crystal & space group & system & experiment & theory & remark & static dielectric constant ε0 \\
\hline
Cu₂Al₂SeS₃ & C2, No. 5 & - & - & PBEsol & - & 9 \\
Ba5SrB2P2O6 & P-6m2 & - & - & r2SCAN & - & 14 \\
Cs₂NaRhF₆ & Fm3̄m, No. 225 & (001) in-plane biaxial strain of +4.5%, no out-of-plane cell relaxation & - & PBEsol & - & 12 \\
ScKSe2 & R3m & - & - & r2SCAN & - & 13 \\
Au₂Al₂SSe₃ & C2, No. 5 & - & - & PBEsol & - & 13 \\
NiAs-type MgTe & P63/mmc & +1.5% biaxial strain in the (11-20) plane & unstrained MgTe (β, wurtzite, P63mc): static permittivity = 6.1 & AM05 & - & 21 \\
Na₂LaBiTe₃S & Pm, No. 6 & - & - & PBEsol & - & 23 \\
Mg₃CdTeS₃ & R3m, No. 160 & - & - & r2SCAN & - & 7 \\
NaLaScNbO₆ & R3, No. 146 & - & - & r2SCAN & - & 17 \\
ScAuO2 & R-3m & - & - & PBEsol & - & 15 \\
HfSi₅C₆ & R3, No. 146 & (0001) in-plane biaxial strain of +3%, no out-of-plane cell relaxation & - & r2SCAN & - & 14 \\
SrSiTeO₆ & P6̄c2, No. 188 & using the BaSiTeO₆ cell parameters & - & PBEsol & - & 11 \\
Be₂CuGaTe₄ & I4̄2m, No. 121 & - & - & r2SCAN & - & 10 \\
Rb2BaThS4 & P2/m & - & - & PBEsol & - & 12 \\
K₂TlInCl₈ & I4̄, No. 82 & - & - & r2SCAN & - & 7 \\
LuZnPO & R-3m & - & - & PBEsol & doubtful & 19 \\